Simulation summary

Task: estimate the DFT-r2SCAN result for the lanthanum-carbon pair (La_{Al}–C_{Al}) in alpha-Al2O3 (space group R-3c) (charge 0, C1 symmetry, local vibrational mode: the 2nd highest of 3) (remark: its lab check passed, but had no case like this).
Answer: harmonic vibrational frequency 1160 cm⁻¹ and harmonic frequency with ¹³C substituted for ¹²C at the defect C atom 1138 cm⁻¹

Q: What does DFT-PBEsol give for Ta diffusion along the coincidence-site-lattice interface between Mo(110) and Ti-terminated TiN(111) (matched at 14:13 surface cells, rotated by 0.8°, TiN strained by 0.2% and -2.7%) (remark: the same calculation in r2SCAN missed its lab check; an idealized interface)?
A: The solute segregation energy from the preferred site in bulk molybdenum (negative for binding) is 0.07 eV.